Calculated properties

Al(CH$_{3}$)I$_{2}$(ads) → AlI$_{2}$(ads) + CH$_{3}$(ads) on Mo(321) by harmonic transition-state theory on RPBE//rev-vdW-DF2 (remark: a bond is so stretched that an adsorbate may be little more than its pieces; only an estimate, as no saddle converged; a reactant or product has no intact minimum) → log10 of the backward rate constant in site⁻¹ s⁻¹ at 300 °C and unit coverages 4.4
the reaction Ru(MeCp)2* → Ru(cyclo[C(CH2)CHCHCHCH])(MeCp)* + H* on Ru(0001) by harmonic transition-state theory on RPBE//rev-vdW-DF2 → log10 of the backward rate constant in site⁻¹ s⁻¹ at 300 °C and unit coverages -0.8, log10 of the reactive sticking probability at 300 °C -13.5
the reaction H2O* + Br* → HBr* + OH* on Si-terminated hexagonal MoSi2(10-11) by harmonic transition-state theory on rev-vdW-DF2 (remark: this method missed its lab check on barriers) → log10 of the backward rate constant in site⁻¹ s⁻¹ at 300 °C and unit coverages 10.7
SiFI₃* → SiFI₂* + I* on the Si-terminated C54-TiSi₂(111) surface by harmonic transition-state theory on RPBE//rev-vdW-DF2 → log10 of the backward rate constant in site⁻¹ s⁻¹ at 300 °C and unit coverages 1.5, log10 of the reactive sticking probability at 300 °C -10.4
the reaction SiH4* → SiH3* + H* on Rh(111) precovered with 7.0 Cl per nm², 1.01 nm² cell by harmonic transition-state theory on optB88-vdW//rev-vdW-DF2 (remark: the same calculation in rev-vdW-DF2 missed its lab check on clean surfaces' barriers; an adsorbed state may be short-lived) → log10 of the backward rate constant in site⁻¹ s⁻¹ at 300 °C and unit coverages 12.7